## Hf2La3N6 (No. 139)
DFT-r2SCAN results
reflectance (λ = 450 nm): 27 %
reflectance (λ = 550 nm): 23 %
reflectance (λ = 633 nm): 23 %
reflectance (λ = 650 nm): 23 %

## SnAg4P10 (No. 160)
DFT-r2SCAN results
reflectance (λ = 450 nm): 38 %
reflectance (λ = 550 nm): 40 %
reflectance (λ = 633 nm): 36 %
reflectance (λ = 650 nm): 36 %